{"compound": "elementary step H2* → 2H* on Rh(111) with a Cl precoverage of 4.0 × 10¹⁴ atoms/cm²", "system": "1.01 nm² cell", "method": "rev-vdW-DF2", "remark": "not checked against measurements", "ΔE_r (each adsorbed species calculated separately) [eV]": -0.32}
{"compound": "amorphous Al2O3 with 7.2 OH per 100 Å² of surface", "system": "reaction triazole → C2H2N3* + H* (by N-H scission; triazole = 1,2,4-triazole), 1.11 nm² cell", "method": "HSE06-D3(BJ)//r²SCAN+rVV10", "remark": "not checked against measurements; one patch of a glass that a learned potential made; other bonds change too; the slab has a lower form", "reaction energy from the separated reactants to the adsorbed products [eV]": -1.03}
{"compound": "NH* → H* + N* on the Si-terminated (011) facet of RhSi (MnP structure type, axes b < a < c)", "method": "optB88-vdW//rev-vdW-DF2", "remark": "not checked against measurements", "ΔE_r (each adsorbed species calculated separately) [eV]": 0.54}
{"compound": "Al(CH3CH(CH2)CH3)3F* → Al(CH3CH(CH2)CH3)2F* + CH3CH(CH2)CH3* on the Al/Rh-terminated RhAl(110) surface", "method": "r²SCAN+rVV10//rev-vdW-DF2", "remark": "this method puts whole depositions too far uphill", "ΔE_r (each adsorbed species calculated separately) [eV]": -0.64}
{"compound": "F-transfer step from adsorbed SiF2 to the W(110) surface, SiF2* → SiF* + F*", "method": "r²SCAN+rVV10//rev-vdW-DF2", "remark": "not checked against measurements", "ΔE_r (each adsorbed species calculated separately) [eV]": -0.48}
{"compound": "elementary step cyclo[CH2CH2CH2CH2CH]* → cyclo[CH2CH2CH2CHCH]* + H* on the Al/Co-terminated CoAl(110) surface", "method": "optB88-vdW//rev-vdW-DF2", "remark": "not checked against measurements", "ΔE_r (each adsorbed species calculated separately) [eV]": -0.84}
{"compound": "CH2N(CH2)NH2(ads) → CH2NCH2(ads) + NH2(ads) on Ir(111)", "method": "optB88-vdW//rev-vdW-DF2", "remark": "not checked against measurements", "ΔE_r (each adsorbed species calculated separately) [eV]": -0.57}
{"compound": "clean Mo(110)", "system": "reaction Ru(tmm)(CO)3 → C7H5O3Ru* + H* (by C-H scission; Ru(tmm)(CO)3 = tricarbonyl(trimethylenemethane)ruthenium) at a full inhibitor layer of ethanol (bound by EtOH → C2H5O* + ½ H2; 5.9 per nm²), less one molecule per cell,, 1.54 nm² cell", "method": "optB88-vdW//r²SCAN+rVV10", "remark": "not checked against measurements; the inhibitors move aside, over an unknown barrier; the reference layer relaxed to a lower form", "reaction energy from the separated reactants to the adsorbed products [eV]": -0.20}
{"compound": "the reaction AlCpI* → Al(Cp)* + I* on Al-terminated Al3Ti(110)", "method": "rev-vdW-DF2", "remark": "this method puts whole depositions too far uphill", "ΔE_r (each adsorbed species calculated separately) [eV]": 0.11}
{"compound": "Cu(111): N2H4* → 2 NH2*", "method": "optB88-vdW//rev-vdW-DF2", "remark": "not checked against measurements", "ΔE_r (each adsorbed species calculated separately) [eV]": -0.95}
{"compound": "clean TiN(100)", "system": "reaction [C5H7O2]* + Hf(NMe2)4 → NMe2* + [C5H7O2]Hf(NMe2)3* (Hf(NMe2)4 = tetrakis(dimethylamido)hafnium) at a full inhibitor layer of acetylacetone (enol) (bound by Hacac → C5H7O2* + ½ H2; 3.4 per nm²), less one molecule per cell,, 1.78 nm² cell", "method": "rev-vdW-DF2//r²SCAN+rVV10", "remark": "not checked against measurements; other bonds change too", "reaction energy from the separated reactants to the adsorbed products [eV]": 0.16}
{"compound": "amorphous Si3N4 substrate covered with NH2 at 4.3 per nm² and NH at 4.3 per nm²", "system": "etch step (*N)2SiF2 + HCl(g) → (*N)SiClF2 + *NH (HCl breaking the Si-N back bond; once the site has reacted with 1 HF), at the Si that starts bonded to F at 1.59, F at 1.61, N at 1.73 and N at 1.75 Å, whose 1.73 Å bond breaks, 1.16 nm² cell", "method": "RPBE//r²SCAN+rVV10", "remark": "not checked against measurements; its edge-sharing tetrahedra may be unusually reactive; one patch of a glass that a learned potential made; one site of one small amorphous model; the surface is metastable, as it has a lower form", "E_rxn (product minus isolated reactants) [eV]": 1.44}